DFT results

Within r²SCAN+rVV10, Ti at the coincidence interface of Rh(111) with two sheets of graphene (minimum-energy site, area per solute 0.81 nm², surface cells matched 13:16, θ = 13.9°, ε$_{graphene}$ = -1.6% and -1.6%) (remark: an idealized interface, with no sites tried inside the graphene) is found to have a shortest Ti-Rh distance from the solute of 2.58 Å, a q$_{Bader}$ of the Ti solute of 1.57 e, a Hirshfeld-projected local moment on the Ti impurity atom of 0.00 μB and a titanium solute atomic volume from Voronoi analysis of 13.2 Å^3.